[PBEsol] BeZn4S3Te2 (11-20) (R3m, #160), 5.9 Å thick: surface energy γ = 0.28 J m⁻²
[r2SCAN+rVV10] Mn2AlSi (I4/mmm), (100) surface, 5.6 Å film: surface energy γ = 1.72 J m⁻²
[HSE12] Ti2Fe (110) (I4/mmm, #139), 8.3 Å thick (remark: doubtful: it includes the strain energy of another functional's geometry): surface energy γ = 2.44 J m⁻²
[MACE-MPA-0 (machine-learned potential)] Nb2Sn (001) (I4/mmm, #139), 4.5 Å thick: surface energy γ = 2.43 J m⁻²
[optB88-vdW] NbNi (110) (P4/mmm, #123), 7.6 Å thick (remark: doubtful: it includes the strain energy of another functional's geometry): surface energy γ = 2.41 J m⁻²
[PET-OMat-S (machine-learned potential)] HfCoNiIn (F-43m), (110) surface, 6.6 Å film: surface energy γ = 1.57 J m⁻²
[r2SCAN+D3(BJ)-ATM] BaCaTe4 (P4/nbm), (100) surface, 3.4 Å film: surface energy γ = 0.57 J m⁻²
[LDA] Ca5Ag4Zn (101) (P4/mmm, #123), 14.3 Å thick (remark: doubtful: it includes the strain energy of another functional's geometry): surface energy γ = 0.96 J m⁻²
[HSE06] SrPtPoO6 (P312), (11-20) surface, 8.1 Å film: surface energy γ = 1.43 J m⁻²
[PET-OMat-S (machine-learned potential)] beta-PbO2 (P42/mnm), (100) surface, 5.0 Å film: surface energy γ = 0.69 J m⁻²
[PET-OMAD-S (machine-learned potential)] Ti4BiN2S (11-20) (P-6m2, #187), 4.8 Å thick: surface energy γ = 1.52 J m⁻²
[optB86b-vdW] ScRu2P2 (100) (I4/mmm, #139), 4.0 Å thick (remark: doubtful: it includes the strain energy of another functional's geometry): surface energy γ = 2.17 J m⁻²
[r²SCAN] Pt2PdB (Cmcm), (100) surface, 5.1 Å film: surface energy γ = 1.69 J m⁻²
[MACE-MPA-0 (machine-learned potential)] Ti3Ir2NiGa3 (10-10) (P-62m, #189), 12.3 Å thick: surface energy γ = 2.12 J m⁻²
[r²SCAN] PbTe3 (100) (P4/nmm, #129), 6.7 Å thick: surface energy γ = 0.27 J m⁻²
[PET-OMat-S+D3(BJ) (machine-learned potential)] K2VCl3F (Immm), (010) surface, 9.8 Å film (remark: not the ground state): surface energy γ = 0.38 J m⁻²
[PBEsol] InGaAl2P2Sb2 (010) (Cm, #8), 6.2 Å thick: surface energy γ = 0.54 J m⁻²
[PBEsol+D3(BJ)] Sr2ZnPBi (010) (P2_1/m, #11), 4.5 Å thick (remark: doubtful: it includes the strain energy of another functional's geometry): surface energy γ = 0.89 J m⁻²
[LDA] In2Al2AsSb3 (11-20) (P3m1, #156), 6.6 Å thick (remark: doubtful: it includes the strain energy of another functional's geometry): surface energy γ = 0.61 J m⁻²
[PBEsol+D3] high-temperature BaSiO3 (001), 18.7 Å thick (remark: doubtful: it includes the strain energy of another functional's geometry): surface energy γ = 0.65 J m⁻²
[r2SCAN+SOC] ZrAuCu (100) (I4mm, #107), 8.5 Å thick (remark: doubtful: it includes the strain energy of another functional's geometry): surface energy γ = 1.94 J m⁻²
[r²SCAN] SrGaAlS4 (101) (P4/nbm, #125), 9.2 Å thick: surface energy γ = 0.73 J m⁻²
[r²SCAN] NbRh (110) (Pmma, #51), 6.5 Å thick: surface energy γ = 2.64 J m⁻²
[LDA] V (Pm-3n), (001) surface, 11.2 Å film (remark: doubtful: it includes the strain energy of another functional's geometry): surface energy γ = 2.93 J m⁻²; vs observed: V (bcc, Im-3m): mean surface energy = 2.5 J/m²
[rMS-RPBEl] Ti2Mo2Ru (110) (I4/mmm, #139), 6.5 Å thick (remark: doubtful: it includes the strain energy of another functional's geometry): surface energy γ = 2.72 J m⁻²
[r²SCAN] Ba5Sr4 (100) (I4/mmm, #139), 7.2 Å thick: surface energy γ = 0.35 J m⁻²
[MS1] MgZn3S3Se (P3m1), (11-20) surface, 5.8 Å film (remark: doubtful: it includes the strain energy of another functional's geometry): surface energy γ = 0.47 J m⁻²
[SevenNet-l3i5 (machine-learned potential)] scheelite-type CaMoO4 (001) (I4_1/a, #88), 8.5 Å thick: surface energy γ = 0.38 J m⁻²
[r²SCAN] CuAl11 (C2/m), (100) surface, 7.2 Å film: surface energy γ = 0.78 J m⁻²
[r²SCAN] wurtzite InN (P63mc), (10-10) surface, 6.1 Å film: surface energy γ = 1.34 J m⁻²
[PBEsol] KCO2H (Cmcm), (100) surface, 8.8 Å film: surface energy γ = 0.26 J m⁻²
[PBEsol] CuHgInTe3 (010) (Cm, #8), 6.7 Å thick: surface energy γ = 0.31 J m⁻²